Calculated properties

Mn4VZr (F-43m), neutral vanadium-on-Zr antisite, supercell of 24 atoms by DFT (PBEsol) → density of electronic states g(E) within roughly 0.4 eV on either side of the Fermi level 1.557 states/eV per atom, net spin magnetic moment per cell 0.000 μB, maximum local spin moment 0.000 μB